Computed values

Task: estimate the r²SCAN+rVV10 result for Rb4NpSe5 (I4, no. 79).
Answer: resistivity times mean free path along worst axis 224 ×10⁻¹⁶ Ω m² and spin polarisation of current 100 %

Task: estimate the r2SCAN result for ScCo2Al10 (Cmcm).
Answer: resistivity times mean free path along worst axis 42.0 ×10⁻¹⁶ Ω m²

Q: What does r2SCAN give for Sr2PdPt4Ga3 (P-4m2, no. 115)?
A: The resistivity times mean free path along worst axis is 23.3 ×10⁻¹⁶ Ω m².

Q: What does r2SCAN give for TiCo2Pd (P4/mmm)?
A: The resistivity times mean free path along worst axis is 15.5 ×10⁻¹⁶ Ω m² and the spin polarisation of current is -42 %.

Task: estimate the r2SCAN result for Y3Cu2Si3 (Cmcm, no. 63).
Answer: resistivity times mean free path along worst axis 38.1 ×10⁻¹⁶ Ω m²

Q: What does r2SCAN give for Y2ScZr (P4mm, no. 99)?
A: The resistivity times mean free path along worst axis is 27.6 ×10⁻¹⁶ Ω m².

Q: What does r2SCAN give for LaAg3Ga2 (Cmmm)?
A: The resistivity times mean free path along worst axis is 16.4 ×10⁻¹⁶ Ω m².

Task: estimate the r2SCAN result for VMnRh6 (P4/mmm, no. 123).
Answer: resistivity times mean free path along worst axis 15.6 ×10⁻¹⁶ Ω m²

Q: What does r²SCAN+rVV10 give for PdAu2Bi2Sb2 (C2/m)?
A: The resistivity times mean free path along worst axis is 17.6 ×10⁻¹⁶ Ω m².

Q: What does r2SCAN give for Mn5Co (Cmmm, no. 65)?
A: The resistivity times mean free path along worst axis is 23.9 ×10⁻¹⁶ Ω m².

Q: What does r2SCAN give for Sc5Rh2Ga5 (Immm, no. 71)?
A: The resistivity times mean free path along worst axis is 32.5 ×10⁻¹⁶ Ω m².

Task: estimate the r2SCAN result for CaZn2Ga (Amm2).
Answer: resistivity times mean free path along worst axis 25.2 ×10⁻¹⁶ Ω m²